Crystal & Case & Theory & Remark & Fermi-level-independent charge state within the band gap of Si [e] \\
\hline
O-vacancy defect near the interface between SiO₂ and Si(111) & 5.1 Å into the amorphous SiO2 from interface 2, at a site bonded to 2 Si & HSE06 hybrid DFT & one site in one model; shallow levels aren't counted & 0.00 \\